PBEsol predicts that the Nb-Mn-Rh compound Nb₅MnRh₄ (P4/mmm, tetragonal) (remark: without LO-TO splitting) has a highest optical phonon frequency at Γ of 243 cm⁻¹.
rVV10 gives CFN (I4mm, tetragonal) (remark: without LO-TO splitting) a highest optical phonon frequency at Γ of 2271 cm⁻¹.
MACE-MPA-0 (machine-learned potential) gives hexagonal B₂Mg (remark: without LO-TO splitting) a highest optical phonon frequency at Γ of 584 cm⁻¹.
r²SCAN+D3(BJ) gives C14H22Cl2Cu2N4O2 (P-1) (remark: without LO-TO splitting) a highest optical phonon frequency at Γ of 3256 cm⁻¹.
MACE-MPA-0 (machine-learned potential) gives Hf3ZrO2Te2 (P3m1) (remark: without LO-TO splitting) a highest optical phonon frequency at Γ of 253 cm⁻¹.
MACE-MPA-0 (machine-learned potential) gives the platinum nickel silicide PtNi₂Si₄ (R-3m, rhombohedral) (remark: without LO-TO splitting) a highest optical phonon frequency at Γ of 356 cm⁻¹.
PBEsol predicts that the lead aluminum tantalum oxide Pb₂AlTaO₆ (P4/mmm, tetragonal) (remark: without LO-TO splitting) has a highest optical phonon frequency at Γ of 736 cm⁻¹.
CHGNet 0.3.0 (machine-learned potential) predicts that the magnesium cobalt nickel oxide MgCoNi₃O₈ (R-3m, rhombohedral) (remark: without LO-TO splitting) has a highest optical phonon frequency at Γ of 593 cm⁻¹.
PBEsol predicts that the strontium cadmium germanide SrCd₄Ge₃ (P4/mmm, tetragonal) (remark: without LO-TO splitting) has a highest optical phonon frequency at Γ of 230 cm⁻¹.
PBEsol predicts that UHg2 (P6/mmm) (+3.6% biaxial strain in the (0001) plane) (remark: without LO-TO splitting) has a highest optical phonon frequency at Γ of 98 cm⁻¹.
r²SCAN+rVV10 predicts that C10H14O4Pt (P-1) (at 1.5 GPa) (remark: without LO-TO splitting) has a highest optical phonon frequency at Γ of 3204 cm⁻¹.
PBE0-1/3 predicts that the sodium molybdenum oxide Na₂Mo₂O₇ (P-1, triclinic) (remark: without LO-TO splitting) has a highest optical phonon frequency at Γ of 1043 cm⁻¹.